Simulation summary

Compound, Space group, Theory, Remark, Result
CoLi4F6, #63, r2SCAN+U, -, number of 3d electrons per cobalt atom in filled states 7.1; normalized first moment of the occupied Co 3d projected density of states about the VBM -2.27 eV; number of 2p electrons per fluorine atom in filled states 5.8; normalized first moment of the occupied F 2p projected density of states about the VBM -3.08 eV
La2Mo2Ge2C, C2/m, r2SCAN meta-GGA, -, avg. Im ε_inter for λ from 800 to 2500 nm 25
K2Pu3O14Se2, #2, r2SCAN meta-GGA, -, valence band effective density of states Nv at 300 K 3.6e+20 cm^-3; energy separation to the next valence band of the same spin 0.08 eV; energy distance to the opposite-spin VBM 0.45 eV
Mg2PdAg, Fm-3m, r2SCAN meta-GGA, -, orbital-resolved DOS at EF for Pd 4d (eV⁻¹ per Pd atom) 0.15; orbital-resolved DOS at EF for Ag 4d (eV⁻¹ per Ag atom) 0.032
RhMgSr, #129, r2SCAN meta-GGA, -, density of states at the Fermi level 0.60 per eV per atom
Rb2CsAsS4, #121, r2SCAN+rVV10, -, As–S nearest-neighbor distance 2.17 Å; Rb–S nearest-neighbor distance 3.20 Å; Cs–S nearest-neighbor distance 3.58 Å
RhRuSc2, #225, r2SCAN meta-GGA, -, imaginary part of the interband dielectric function at 3 eV 9.6; imaginary part of the interband dielectric function at 5 eV 14
WNb6Ta5, #71, r2SCAN meta-GGA, -, electric field gradient (EFG) Vzz at tungsten nuclei -3.19 ×10²¹ V/m²; asymmetry parameter of the electric field gradient at W 0.72
KSF5, #9, r2SCAN meta-GGA, -, me* at 3° from [10−1] 3.7 m0; electron effective mass me* along the b direction 7.9 m0; me* at 12° from [101] 12 m0
Pb8Ti8O23, Pm, r2SCAN+U, -, bulk elastic modulus 63 GPa
Ag2YCa2, #127, r2SCAN meta-GGA, -, electric field gradient (EFG) Vzz at silver nuclei -3.72 ×10²¹ V/m²; asymmetry parameter of the electric field gradient at Ag 0.01
Pd3Sr2GeSb4, #115, HSE06 hybrid DFT, -, calculated band gap Eg 0.00 eV
SrRaBr4, #166, r2SCAN+rVV10, -, VB1–VB2 splitting 0.16 eV
Sn8Ba2Sb, #2, r2SCAN meta-GGA, -, mean Bader basin volume V_Bader of Ba 28.1 Å³; mean Bader basin volume V_Bader of Sn 31.5 Å³; mean Bader basin volume V_Bader of Sb 33.5 Å³
YCeRb2S4, #10, r2SCAN+rVV10 shifted to the HSE06 gap, -, "photon energy at which the direct absorption coefficient reaches 1 μm⁻¹ 3.01 eV; calculated onset energy in excess of the band gap Eg 0.15 eV; photon energy at which the direct absorption coefficient reaches 10 μm⁻¹ 5.44 eV; linear absorption coefficient (direct transitions, 589 nm) 0.00 per μm; ideal solar cell efficiency for a 0.5 μm thick absorber with direct absorption only 3.8 %"
CrNiAgF6, #163, r2SCAN+U shifted to the HSE06 gap, -, refractive index for 589 nm light polarised normal to the c axis 1.59; refractive index along the c axis at 589 nm 1.57
Al4Ag2Ba3, #12, r2SCAN meta-GGA, -, small-sphere absorption in water over the 400–700 nm range 19 μm²/μm³; small-sphere absorption in water over the 700–1350 nm range 6.7 μm²/μm³
Rb3U2NpSe6, C2/m, r2SCAN+rVV10 shifted to the HSE06 gap, -, index of refraction at 589 nm along a principal axis tilted 14° from b 1.95; refractive index at 589 nm for light polarized at 14° to a 2.03; refractive index n for 589 nm light polarised normal to (001) 2.23
Bi3GaBa, #31, r2SCAN+rVV10, -, volume 33.4 Å^3/atom
Ru2MgSi, #225, r2SCAN meta-GGA, -, elastic constant C11 336 GPa; elastic constant C12 150 GPa; elastic constant C44 94.2 GPa
In2ZnRh3, #123, r2SCAN meta-GGA, -, real dielectric function ε1(633 nm) -0.33; imaginary part of the dielectric constant at a wavelength of 633 nm 20
ZrMnBa2Te5, #36, r2SCAN+rVV10 shifted to the HSE06 gap, -, index of refraction along a at a wavelength of 589 nm 3.38; b-axis refractive index at 589 nm 3.91; refractive index along the c axis at 589 nm 3.56
MoY3C3, #63, r2SCAN meta-GGA, "metallic, and in good metals electrons carry most of the heat", B/G 1.81; longitudinal sound velocity 6.21 km s⁻¹; transverse elastic wave velocity vt 3.50 km s⁻¹; Debye-averaged speed of sound 3.90 km s⁻¹; characteristic Debye temperature Θ 449 K; amorphous limit of the lattice thermal conductivity 1.1 W m⁻¹ K⁻¹
ZnZrHf, #107, r2SCAN meta-GGA, -, mean Bader charge on zinc atoms -1.18 e